According to r²SCAN, rhombohedral Mg2Ho3Sb4 (R-3m) (element: Mg) has a mean Mg 2p3/2 core-level shift due to screening of 0.34 eV.
According to r²SCAN, rhombohedral Mg2Ho3Si2P2 (R-3m) (element: Mg) has a mean Mg 2p3/2 core-level shift due to screening of 0.30 eV.